DFT results

[r2SCAN+U] Fr2KMo3F12 (R-3m): formation energy from the elements = -2.90 eV atom⁻¹
[r²SCAN] SrMgAuZn2 (Imm2): formation energy from the elements = -0.42 eV atom⁻¹
[r²SCAN] La8RhGa2 (C2/m): formation energy from the elements = -0.41 eV atom⁻¹
[r²SCAN] Y2PdPt4Al3 (P-4m2): formation energy from the elements = -1.12 eV atom⁻¹